According to ωB97X-D3(BJ), gaseous SnMe2(vinyl)⁻ (singlet, anion of: dimethyl(vinyl)tin) has a Hirshfeld charge on the Sn atom of -0.03 e, a Hirshfeld charge on each methyl ligand of -0.30 e and a Hirshfeld charge on the vinyl ligand of -0.36 e.

According to ωB97X-D3(BJ), gaseous SnCl(NMe2)2 (name: chlorobis(dimethylamido)tin) has a Hirshfeld charge on the Sn atom of 0.43 e, a Hirshfeld charge on the Cl atom of -0.25 e, a least positive Hirshfeld charge on one dimethylamido ligand of -0.11 e, a most positive Hirshfeld charge on one dimethylamido ligand of -0.07 e, a Hirshfeld spin population on the Sn atom of 0.42 and a Hirshfeld spin population on the Cl atom of 0.07.

At the ωB97X-D3(BJ) level, gaseous SnCl2(OH)2⁺ (doublet, cation of: dichlorodihydroxotin) shows a Hirshfeld charge on the Sn atom of 0.83 e, a Hirshfeld charge on each Cl atom of 0.01 e, a Hirshfeld charge on each hydroxo ligand of 0.08 e, a Hirshfeld spin population on the Sn atom of 0.00, a Hirshfeld spin population on each Cl atom of -0.01 and a Hirshfeld spin population on each hydroxo ligand of 0.51.

According to ωB97X-D3(BJ), gaseous SnH3(OiPr) (name: trihydrido(isopropoxo)tin) has a Hirshfeld charge on the Sn atom of 0.48 e, a Hirshfeld charge on each lone H on the central Sn of -0.09 e and a Hirshfeld charge on the isopropoxo ligand of -0.23 e.

At the ωB97X-D3(BJ) level, gaseous SnCl2(OH2)⁺ (doublet, cation of: aquadichlorotin) shows a Hirshfeld charge on the Sn atom of 0.75 e, a Hirshfeld charge on each Cl atom of -0.04 e, a Hirshfeld charge on the aqua ligand of 0.34 e, a Hirshfeld spin population on the Sn atom of 0.57, a Hirshfeld spin population on each Cl atom of 0.20 and a Hirshfeld spin population on the aqua ligand of 0.03.

At the ωB97X-D3(BJ) level, gaseous SnF4(NH3)⁻ (doublet, anion of: amminetetrafluorotin) shows a Hirshfeld charge on the Sn atom of 0.41 e, a least positive Hirshfeld charge on one F atom of -0.40 e, a most positive Hirshfeld charge on one F atom of -0.36 e, a Hirshfeld charge on the ammine ligand of 0.14 e, a Hirshfeld spin population on the Sn atom of 0.60 and a lowest Hirshfeld spin population on one F atom of 0.01.

At the ωB97X-D3(BJ) level, gaseous SnCl(NH2)3 (name: triamidochlorotin) shows a Hirshfeld charge on the Sn atom of 0.67 e, a Hirshfeld charge on the Cl atom of -0.25 e and a Hirshfeld charge on each amido ligand of -0.14 e.

According to ωB97X-D3(BJ), gaseous Sn(O2CH)⁻ (triplet, rearranged, anion of: (formato)tin) has a Hirshfeld charge on the Sn atom of -0.42 e and a Hirshfeld spin population on the Sn atom of 1.90.

According to ωB97X-D3(BJ), gaseous SnEtCl (name: chloro(ethyl)tin) has a Hirshfeld charge on the Sn atom of 0.42 e, a Hirshfeld charge on the ethyl ligand of -0.16 e and a Hirshfeld charge on the Cl atom of -0.26 e.

At the ωB97X-D3(BJ) level, gaseous SnCl4(PH3)⁺ (doublet, in loosely held pieces, cation of: tetrachloro(phosphine)tin) (remark: DFT may falsely share the charge between the ion's pieces) shows a Hirshfeld charge on the Sn atom of 0.61 e, a least positive Hirshfeld charge on one Cl atom of -0.09 e, a most positive Hirshfeld charge on one Cl atom of -0.03 e, a Hirshfeld spin population on the Sn atom of 0.01, a lowest Hirshfeld spin population on one Cl atom of 0.00 and a highest Hirshfeld spin population on one Cl atom of 0.23.

According to ωB97X-D3(BJ), gaseous SnH2(OH)⁻ (singlet, anion of: dihydrido(hydroxo)tin) has a Hirshfeld charge on the Sn atom of -0.19 e, a Hirshfeld charge on each lone H on the central Sn of -0.21 e and a Hirshfeld charge on the hydroxo ligand of -0.39 e.

According to ωB97X-D3(BJ), gaseous SnMe2(vinyl)⁺ (singlet, cation of: dimethyl(vinyl)tin) has a Hirshfeld charge on the Sn atom of 0.83 e, a Hirshfeld charge on each methyl ligand of 0.04 e and a Hirshfeld charge on the vinyl ligand of 0.08 e.